We ran HSE06 ΔSCF on r2SCAN geometries on the nearest metal to an H on metal at an O vacancy holding two H (charge +2) in InGaZnO₄ (amorphous, quench rate = 3 K/ps) (remark: not checked against measurements; a learned potential made the glass; without the cell's charged background, about 0.2 eV higher per unit of positive charge; some sites include a lasting rearrangement of the glass) and found that its average Ga 2p binding energy shift for 5 sites occupied by Ga, with respect to the Ga average in the defect-free film is 0.24 eV, its Ga 2p CLS (min. of 5 Ga sites, site BE minus average Ga BE in the defect-free film) is -0.04 eV and its Ga 2p binding energy minus its mean over Ga atoms in the defect-free film, highest of 5 sites where the atom in question is Ga is 0.50 eV.